Computed values

crystal, case, method, remark, 0 K thermochemical limit for the reaction [eV]
the gas-phase dissociative ionization e⁻ + SiI(NMe2)3 → SiI(NMe2)2 + NMe2⁺ (rearranged) + 2 e⁻, -, r2SCAN-D4//ωB97X-D3(BJ), not checked against measurements, 9.68
gas-phase ion-pair formation e⁻ + Pt(MeCp)Me → Pt(MeCp)⁺ + CH3⁻ + e⁻, -, CCSD(T)//ωB97X-D3(BJ), not checked against measurements; a ground state's spin is unsure, 9.60
gas-phase dissociative ionization e⁻ + TiCl3(hmds) → TiCl3⁺ + hmds + 2 e⁻, hmds: bis(trimethylsilyl)amido, r2SCAN-D4//ωB97X-D3(BJ), not checked against measurements, 12.45
the gas-phase ion-pair formation e⁻ + SnMe3(NiPr2) → SnMe2(NiPr2)⁺ + CH3⁻ + e⁻, -, ωB97M-V//ωB97X-D3(BJ), not checked against measurements, 8.61
the gas-phase dissociative electron attachment e⁻ + GaCl2(NC4H8) → GaCl(NC4H8)⁻ + Cl, ligand: pyrrolidino, CCSD(T)//ωB97X-D3(BJ), not checked against measurements, 1.98
the gas-phase dissociative electron attachment e⁻ + Si(nPr)(OMe)3 → Si(nPr)(OMe)2 + OCH3⁻, -, CCSD(T)//ωB97X-D3(BJ), not checked against measurements, 3.79
gas-phase reaction e + Cr(CO)5(NH3) → CO⁺ + Cr(CO)4(NH3) + 2e, -, B2GP-PLYP-D3(BJ)//ωB97X-D3(BJ), not checked against measurements, 15.68
gas-phase dissociative ionization e⁻ + CoCl2(OMe2) → CoCl(OMe2)⁺ + Cl + 2 e⁻, -, CCSD(T)//ωB97X-D3(BJ), not checked against measurements, 10.94
gas-phase DEA channel As(NCO)3 + e⁻ → As(NCO)2⁻ + NCO, -, CCSD(T)//ωB97X-D3(BJ), not checked against measurements, 1.32
gas-phase dissociative electron attachment e⁻ + BMe2(hfac) → BMe(hfac)⁻ + CH3, hfac: hexafluoroacetylacetonato, ωB97M-V//ωB97X-D3(BJ), not checked against measurements, -0.10
the gas-phase dissociative ionization e⁻ + SbMe2(tBu) → SbMe2 + tBu⁺ + 2 e⁻, -, B2GP-PLYP-D3(BJ)//ωB97X-D3(BJ), not checked against measurements, 8.87
gas-phase ion-pair formation e⁻ + MoCpMe(CO) → MoCpMe⁻ + CO⁺ + e⁻, -, CCSD(T)//ωB97X-D3(BJ), not checked against measurements; some of this molecule's thresholds have a large triples correction; a ground state's spin is unsure, 14.85